Calculated properties

| crystal | system | method | minimum center–ligand bond length r(Si–Cl) [Å] | max. central atom-ligand distance d(Si-Cl) [Å] | Si(center)–N(ligand) distance [Å] | smallest angle subtended at silicon by two bonded chlorine atoms [degrees] | widest Cl–Si–Cl angle [degrees] | narrowest Cl–Si–N angle [degrees] |
|---|---|---|---|---|---|---|---|---|
| gaseous SiCl3(iPr-amd)⁻ | doublet, anion of: trichloro(N,N'-diisopropylacetamidinato)silane | ωB97X-D3(BJ) | 2.123 | 2.175 | 1.780 | 89 | 100 | 93 |